Simulation summary

Calculations on RbPbCuCl6 (space group C2) with r2SCAN+rVV10 yield a nearest neighbours (Cu–Cl) of 2.27 Å, a nearest neighbours (Pb–Cl) of 2.62 Å and a nearest neighbours (Rb–Cl) of 3.21 Å.
With r²SCAN, we obtain for NbCoRhCu (space group F-43m) a colour CIELAB (L*) of 79, a colour CIELAB (a*) of 4, a colour CIELAB (b*) of -3 and a colour CIELAB (C*) of 5.
With r2SCAN with spin–orbit coupling, we obtain for CH3O3PPb (space group R-3) a valence spin splitting of 0.00 meV, a valence spin splitting coefficient α of 0.00 eV Å, a conduction spin splitting of 0.00 meV and a conduction spin splitting coefficient α of 0.00 eV Å.
Calculations on Li3Mg5GeSb3 (space group R3m) with r²SCAN yield a nearest neighbours (Mg–Ge) of 2.71 Å, a nearest neighbours (Li–Ge) of 2.73 Å, a nearest neighbours (Li–Sb) of 2.84 Å and a nearest neighbours (Mg–Sb) of 2.84 Å.
With r²SCAN, we obtain for yttrium indium oxide (YInO3) (space group P63/mmc) a mean Bader charge (Y) of 2.27 e, a mean Bader charge (In) of 1.92 e and a mean Bader charge (O) of -1.39 e.
Calculations on ZnInF4 (space group P1) with r²SCAN yield a bulk over shear modulus of 2.75, a longitudinal sound speed of 4.66 km/s, a transverse sound speed of 2.31 km/s, a mean sound speed of 2.59 km/s, a Debye temperature of 333 K and a minimum lattice thermal conductivity of 0.96 W/(m K).
Calculations on C14H17ClO3S (space group P21) with r2SCAN+rVV10 yield a mean Bader basin volume (C) of 9.3 Å³, a mean Bader basin volume (H) of 6.2 Å³, a mean Bader basin volume (O) of 15.6 Å³, a mean Bader basin volume (S) of 25.1 Å³ and a mean Bader basin volume (Cl) of 29.4 Å³.
Calculations on AgGeCl3 (space group R3c) with r2SCAN+rVV10 yield a nearest neighbours (Ge–Cl) of 2.40 Å and a nearest neighbours (Ag–Cl) of 2.61 Å.
Calculations on Pt2Zn (space group I4/mmm) with r²SCAN yield a permittivity at 633 nm (ε1) of -8.4 and a permittivity at 633 nm (ε2) of 17.
Calculations on Ag2CuF6 (space group P21/c) with r2SCAN+U yield an electrons per atom (filled shells, Ag 4d) of 9.3, a band centre from the valence band top (filled shells, Ag 4d) of -2.29 eV, an electrons per atom (filled shells, Cu 3d) of 9.1, a band centre from the valence band top (filled shells, Cu 3d) of -3.00 eV, an electrons per atom (filled shells, F 2p) of 5.7 and a band centre from the valence band top (filled shells, F 2p) of -3.27 eV.
Calculations on BaPdTlPb (space group Cmc21) with r²SCAN yield an electrons per atom (filled shells, Tl 6p) of 2.1, a band centre from the Fermi level (filled shells, Tl 6p) of -2.30 eV, an electrons per atom (filled shells, Pb 6s) of 1.7, a band centre from the Fermi level (filled shells, Pb 6s) of -8.49 eV, an electrons per atom (filled shells, Pb 6p) of 2.9 and a band centre from the Fermi level (filled shells, Pb 6p) of -2.16 eV.
With r²SCAN, we obtain for CaZn2Al (space group Cmcm) an electrons per atom (filled shells, Zn 3d) of 10, a band centre from the Fermi level (filled shells, Zn 3d) of -7.32 eV, an electrons per atom (filled shells, Al 3p) of 3.5 and a band centre from the Fermi level (filled shells, Al 3p) of -2.21 eV.
Calculations on Cs2GeCl4 (space group I4/mmm) with r2SCAN+rVV10 yield a field gradient Vzz (Cs) of -1.20 ×10²¹ V/m², a field gradient's asymmetry (Cs) of 0.00, a quadrupole coupling size (Cs) of 0.099 MHz, a highest NQR line (Cs) of 0.021 MHz, a field gradient Vzz (Ge) of 0.027 ×10²¹ V/m² and a field gradient's asymmetry (Ge) of 0.00.
With r²SCAN, we obtain for Fe4Ni7Ir (space group P-1) a mean Bader charge (Fe) of 0.41 e, a mean Bader charge (Ni) of -0.12 e and a mean Bader charge (Ir) of -0.82 e.
Calculations on YInTe2 (space group P3m1) with r2SCAN+rVV10 yield a formation energy of -1.0 eV per atom.
Calculations on CaAu4Zn2Ga (space group R-3m) with r²SCAN yield a mean Bader basin volume (Ca) of 13.7 Å³, a mean Bader basin volume (Au) of 23.7 Å³, a mean Bader basin volume (Zn) of 14.2 Å³ and a mean Bader basin volume (Ga) of 12.3 Å³.